- ScAgF4 (space group P4/mmm, #123): r2SCAN+D3(BJ)-ATM (remark: doubtful) hole mass (harmonic mean over directions) 4.569 m_e
- AgCdPO4 (space group I-4, #82): TASK hole mass (harmonic mean over directions) 3.620 m_e
- Cd3HgSSe2Te (space group Cm, #8): HSE06 hole mass (harmonic mean over directions) 0.236 m_e, energy of mixing from Cd4SSe2Te and Hg4SSe2Te in the I-42m structure 1.189 meV/atom
- Mg2ScNbO6 (space group Fm-3m, #225): r²SCAN (remark: doubtful) hole mass (harmonic mean over directions) 1.537 m_e
- K2HfF4Cl2 (space group C2/m): r²SCAN (remark: doubtful) hole mass (harmonic mean over directions) 7.402 m_e
- Mg2TeSe (space group P4/nmm, #129), (2,2) superlattice: WC hole mass (harmonic mean over directions) 0.490 m_e
- LiAgAl2Te3Se (space group Cm, #8): BEEF-vdW (remark: doubtful) hole mass (harmonic mean over directions) 0.624 m_e
- Sc2S2BrI (space group Pmm2, #25): MVS hole mass (harmonic mean over directions) 0.505 m_e